PBEsol predicts that CdSnO3 [C2/m] ((010) biaxial strain, ε_∥ = +2%, ε_⊥ = 0) (remark: doubtful: the gap is so narrow that the bands may be inverted) has a hole effective mass (harmonic mean over directions) of 4.164 m₀.
PBEsol predicts that ScGa3O6 [P-3m1] has a theoretical energy band gap of 2.41 eV.
PBE+D3(BJ) gives BiSb3Se6 [R3m] a cell length a of 4.054 Å, a lattice constant c of 56.28 Å, a density of 6.516 g/cm³ and an avg. NN distance r_NN of 2.850 Å.
PBEsol gives NaSb [P6_3/mmc] (starting prototype: NiAs) a total energy with respect to the P21/c structure of 502.9 meV per atom.
MACE-MPA-0+D3(BJ) (machine-learned potential) predicts that Sc3In2N5 [I4/mmm] (+1% biaxial strain in the (001) plane) has a V/N of 12.0 Å³ per atom.
PBE predicts that FeCo2Ga2 [Pmma] has a total magnetic moment per atom of 0.82 μ_B/atom.
PBE predicts that GaAlN2 [P3m1] ((0001) biaxial strain, ε_∥ = +1%, ε_⊥ = 0) has an avg. NN distance r_NN of 1.934 Å, a shortest Ga–X distance (X in the first shell) of 1.966 Å and a maximum distance from Ga to its first-shell neighbors of 1.993 Å.
PBE0@PBE gives Zr3N2O3 [Cmcm] a theoretical energy band gap of 5.00 eV.
WC predicts that orthorhombic perovskite BaTiO3 has a theoretical energy band gap of 2.10 eV. Experimentally, BaTiO3 (P4mm) has a band gap of 3.4 eV (bulk).
HSEsol predicts that KLaSn2O6 [P4/mmm] has a theoretical minimum direct energy gap of 3.596 eV.
PBEsol predicts that PtPdGeSi [P21/m] has a V/N of 15.4 Å³ per atom.
PBEsol predicts that Mg2Zn2S3Se [P3m1] has a theoretical energy band gap of 1.99 eV.
r2SCAN predicts that SnGe [P3m1] ((0001) in-plane biaxial strain of -1%) has a cell length a of 4.273 Å, a lattice constant c of 14.37 Å, a density of 5.590 g/cm³, an avg. NN distance r_NN of 2.592 Å, a shortest Ge–X distance (X in the first shell) of 2.487 Å and a maximum distance from Ge to its first-shell neighbors of 2.655 Å.
HSE06@PBE predicts that CsCl-type RbCl (uniaxial ε_[110] = +3.6%, ε_⊥ = 0) has a theoretical minimum direct energy gap of 6.303 eV. When unstrained RbCl (NaCl type, Fm-3m) is measured, the band gap is 8.2 eV.
PBE gives Li3Hg [Fm-3m] a DOS within ~0.2 eV of E_F of 0.405 states/eV per atom and an average electron speed at the Fermi level of 8.057 10⁵ m/s.
PBEsol predicts that WMo3N4 [P-6m2] has a DOS within ~0.2 eV of E_F of 0.358 states/eV per atom.